We ran PBEsol on substitutional Bi on the Sb site in Na3Sb [Cmcm] ((11-20)-oriented, in-plane biaxial strain of -1.2%, 1 of 8 sites doped) and found that its substitutional energy is 0.21 eV.
When substitutional As on the P site in KH2PO3Te [Cm] (on 1 of 4 sublattice sites) is calculated with PBEsol, the substitutional energy is 2.52 eV.
When Hf substituting for Ti in Ba2ZrTiO6 [Fm-3m] (1 in 4) is calculated with PBEsol (remark: doubtful), the substitutional energy is -0.79 eV.
When substitutional Pd on the Cu site (12-fold site) in Cu2Sb [P4/nmm] (on 1 of 16 sublattice sites) is calculated with PBEsol (remark: doubtful: it includes the strain energy of another functional's geometry), the substitutional energy is -0.76 eV.
When substitutional Bi on the Sn site in GeSiCSn [R3m] (on 1 of 7 sublattice sites) is calculated with PBEsol, the substitutional energy is 1.47 eV.
We ran PBE on B substituting for N in Hf2ZrCN [R3m] (1 in 7) and found that its substitutional energy is 2.26 eV.
When substitutional Ag on the In site (site 1 of 4) in Au2In2SnSb [Pmm2] (on 1 of 8 sublattice sites) is calculated with PBEsol, the substitutional energy is 0.20 eV.
When Ta substituting for Ti (site 2 of 2) in HfZrTi2O8 [P2] (1 in 4) is calculated with PET-OMat-S+D3(BJ) (machine-learned potential), the substitutional energy is 0.89 eV.
We ran LDA on substitutional Ga on the Sn site in SnSi3C2Ge2 [P3m1] (on 1 of 4 sublattice sites) (remark: doubtful: it includes the strain energy of another functional's geometry) and found that its substitutional energy is -1.06 eV.
When substitutional Br on the Te site (site 2 of 3) in VMoSTe3 [P3m1] (on 1 of 12 sublattice sites) is calculated with SevenNet-0 (machine-learned potential) (remark: doubtful: it includes the strain energy of another functional's geometry), the substitutional energy is -0.28 eV.
When substitutional Bi on the Hf site in monoclinic HfO2 [P2_1/c] (on 1 of 8 sublattice sites) is calculated with PBE (remark: doubtful), the substitutional energy is 8.31 eV.
When substitutional N on the O site in Föppl-structure LiO (on 1 of 16 sublattice sites) is calculated with revPBE+D3(BJ) (remark: doubtful: it includes the strain energy of another functional's geometry), the substitutional energy is 3.05 eV.
When substitutional Sn on the Al site in YInScAlO6 [R3] (on 1 of 4 sublattice sites) is calculated with r2SCAN, the substitutional energy is 5.82 eV.
When substitutional Ga on the Si site in Cs2SiSe4 [P-1] (on 1 of 4 sublattice sites) is calculated with PBEsol+D3(BJ) (remark: doubtful: it includes the strain energy of another functional's geometry), the substitutional energy is 0.90 eV.
When substitutional Al on the Te site (3-fold site) in Te6O11Br2 [Cmcm] (on 1 of 12 sublattice sites) is calculated with MACE-MPA-0+D3(BJ) (machine-learned potential), the substitutional energy is -2.46 eV.
We ran MACE-MPA-0 (machine-learned potential) on B substituting for Si in zinc-blende SiGe [F-43m] (1 in 16) and found that its substitutional energy is 1.13 eV.
When substitutional Ge on the Si site (14-fold site) in TiTaSi4 [F222] (on 1 of 24 sublattice sites) is calculated with PBEsol, the substitutional energy is 0.43 eV.
When substitutional Tl on the Hg site (site 4 of 4) in CdHg4Se4Te [Imm2] (on 1 of 12 sublattice sites) is calculated with PET-OMat-S (machine-learned potential), the substitutional energy is 0.03 eV.
When substitutional P on the N site in rock-salt ZrN (on 1 of 16 sublattice sites) is calculated with LDA (remark: doubtful: it includes the strain energy of another functional's geometry), the substitutional energy is 3.90 eV.
We ran PET-OMAD-S (machine-learned potential) on substitutional Pb on the Ti site in Ti2SeS [Imm2] (on 1 of 16 sublattice sites) and found that its substitutional energy is 4.53 eV.
When substitutional S on the P site (site 2 of 3) in Al4P3Sb [P1] (on 1 of 12 sublattice sites) is calculated with LDA (remark: doubtful: it includes the strain energy of another functional's geometry), the substitutional energy is -0.11 eV.
We ran PBEsol on K at a substitutional site in bcc Rb (on 1 of 32 sublattice sites) and found that its substitutional energy is 0.02 eV.
We ran r2SCAN+D3(BJ) on Sn substituting for Sb (site 2 of 2) in beta-Sb2Te3 [C2/m] (1 in 12) (remark: doubtful: it includes the strain energy of another functional's geometry) and found that its substitutional energy is -0.33 eV.
When S substituting for Br (next to 2 Hg) in CdHgBr4 [P-4m2] (under +0.75% of biaxial strain in the (001) plane, 1 in 16) is calculated with PBE+D3(BJ), the substitutional energy is 1.89 eV.
When substitutional Pt on the Ni site in NbNiSi [F-43m] (on 1 of 8 sublattice sites) is calculated with r2SCAN, the substitutional energy is -0.53 eV.
When Rb substituting for Ba in BaAgBi [P63/mmc] (1 in 8) is calculated with PBE (remark: doubtful: it includes the strain energy of another functional's geometry), the substitutional energy is 1.54 eV.
We ran PBE+D3(BJ) on substitutional Ge on the As site (next to 6 Te) in As2Te3 [C2/m] (on 1 of 12 sublattice sites) and found that its substitutional energy is 0.05 eV.
When substitutional Si on the Al site in Ti4Al2CN [P-3m1] (on 1 of 8 sublattice sites) is calculated with optB88-vdW (remark: doubtful: it includes the strain energy of another functional's geometry), the substitutional energy is -0.19 eV.
When substitutional Sb on the Se site in RbAu3Se2 [P-3m1] (on 1 of 12 sublattice sites) is calculated with revPBE+D3(BJ) (remark: doubtful: it includes the strain energy of another functional's geometry), the substitutional energy is 1.55 eV.
When Ag substituting for Re in TaRe [Cmmm] (1 in 16) is calculated with PET-OMat-S (machine-learned potential), the substitutional energy is 1.74 eV.
We ran PET-MAD-S 1.6 (machine-learned potential) on substitutional As on the S site (next to 3 Ta) in TaWS4 [P-6m2] (on 1 of 16 sublattice sites) (remark: doubtful: it includes the strain energy of another functional's geometry) and found that its substitutional energy is 2.30 eV.
When Ga substituting for Si in SiC [R-3m] (1 in 14) is calculated with LDA, the substitutional energy is 1.44 eV.